crystal & symmetry & theory & result \\
\hline
C16H16NO2Ru & P-1 & r2SCAN+rVV10 shifted to the HSE06 gap & lowest photon energy with direct absorption coefficient α_dir ≥ 1 μm⁻¹ 3.43 eV; theoretical absorption onset energy minus bandgap 0.01 eV; lowest photon energy with direct absorption coefficient α_dir ≥ 10 μm⁻¹ 4.18 eV; direct optical absorption coefficient α at λ = 589 nm 0.00 per μm; theoretical maximum power conversion efficiency of a 0.5 μm thick solar cell from direct absorption 0.8 % \\
Ag2Pt2La3Ge4 & Immm & r2SCAN & imaginary part of the interband dielectric function at 3 eV 10; imaginary part of the interband dielectric function at 5 eV 8.9 \\
CsNaZnBr4 & P21/m & r2SCAN+rVV10 shifted to the HSE06 gap & long-wavelength index of refraction 1.75; high-frequency relative permittivity 3.06; refractive index at 589 nm 1.78; double refraction at long wavelengths 0.018; birefringence value (Δn) at λ = 589 nm 0.018; Abbe value 34 \\
ordered AuInSe1.5S0.5 & C2 & r2SCAN+rVV10 shifted to the HSE06 gap & long-wavelength index of refraction 2.80; high-frequency relative permittivity 7.82; refractive index at 589 nm 3.19; double refraction at long wavelengths 0.143; birefringence value (Δn) at λ = 589 nm 0.238; lowest photon energy with direct absorption coefficient α_dir ≥ 1 μm⁻¹ 2.24 eV \\
PdSrSi3 & I4mm & r2SCAN & resistivity–mean free path product along the worst axis 22.0 ×10⁻¹⁶ Ω m² \\
PdMoTiZr & F-43m & r2SCAN & spectral reflectance R(λ) at 450 nm 62 %; spectral reflectance R(λ) at 550 nm 53 %; spectral reflectance R(λ) at 633 nm 61 %; spectral reflectance R(λ) at 650 nm 62 % \\
Ru4Sc11 & Fm-3m & r2SCAN & 400–700 nm absorption cross section per volume of a sphere in water in the small-particle limit 11 μm²/μm³; 700–1350 nm absorption cross section per volume of a sphere in water in the small-particle limit 5.9 μm²/μm³ \\
thortveitite-type dimanganese diphosphate & - & r2SCAN+U & average Bader volume per Mn atom 10.6 Å³; average Bader volume per P atom 2.7 Å³; average Bader volume per O atom 14.3 Å³ \\